Computed values

Ho2HgO4 in C2/m by DFT-r2SCAN => mean Bader charge (Ho) 2.19 e, mean Bader charge (Hg) 0.86 e, mean Bader charge (O) -1.31 e